With r2SCAN, we obtain for CsCl-type CoSi [Pm-3m] (-4.5% biaxial strain in the (001) plane, other dimensions held) a mean distance to the nearest neighbour of 2.321 Å, a shortest distance from Co to its first shell of neighbours of 2.321 Å and a longest distance from Co to its first shell of neighbours of 2.321 Å.